DFT results

SrSi2S5 (I-42d) / r²SCAN / net magnetic moment 0.0 μB/atom
TlSO3F (P2_1/m) / rev-vdW-DF2 / net magnetic moment 0.0 μB/atom
Sr4Bi2O (I4/mmm) / r2SCAN+rVV10 / volume 31 Å³/atom
K3Fe2ScO6 (P-3m1) / the learned potential PET-OMATPES, at its own relaxed structure and not DFT's / volume in a learned potential, at its own relaxed structure 17.00 Å³ per atom / formation energy in a learned potential, at its own relaxed structures -1.988 eV per atom / energy above rivals in a learned potential, at its own relaxed structures 164 meV per atom
YMn4Ni2Ge2 (I4/mmm) / r2SCAN+rVV10 / largest atomic moment 3.72 μB / magnetisation 1.40 T / size of the spin polarisation at Fermi level 33 % / lead of parallel spins over the best other order 16 meV per magnetic atom
GdCuOSe (P4/nmm) / r²SCAN / shear modulus 39 GPa / Young's modulus 102 GPa
TeSe2 (C2/m) / r2SCAN+D4 / calculated band gap 0.5 eV
Mn2Fe3Co (P4/nmm) / r²SCAN / largest atomic moment 3.70 μB / magnetisation 0.00 T / size of the spin polarisation at Fermi level 0.0 % / lead of parallel spins over the best other order -84 meV per magnetic atom
Zn2NCl (Pna2_1) / rev-vdW-DF2 / formation energy -0.6 eV/atom
LuAl(HF2)3F3 (R3) / r²SCAN / net magnetic moment 0.0 μB/atom
LiVSb2O7 (P-1) / r2SCAN+U / density 5.49 g/cm³
SbO2 (P42/mnm) / r²SCAN / formation energy -1.2 eV/atom; vs measured: Sb2O4 (cervantite, Pna21): formation enthalpy -907.5 kJ/mol (298.15 K)